DFT results

## Bi2Sb2STe5, sheet
rev-vdW-DF2 results
ionization potential: 5.21 eV

## ordered SnSe0.5Te0.5, 2D sheet, +2% biaxial strain in its plane
vdW-DF3-opt2 results
ionization potential: 4.72 eV